compound  system  functional  result
gaseous BEt3⁺  doublet, cation of: triethylborane  ωB97X-D3(BJ)  shortest central atom–ligand distance d(B–C) 1.528 Å; maximum centre-to-ligand B–C distance 1.822 Å; C-B-C bond angle (min.) 108 deg; maximum C–B–C valence angle 137 deg
gaseous BMe2(CF3)  -  PBE0-D3(BJ)  d_min(B-C), central atom to ligand 1.550 Å; d_max(B-C), center to ligand 1.616 Å; partial charge on the central B from IAO population analysis 0.36 e; q_Bader(B), central atom 2.01 e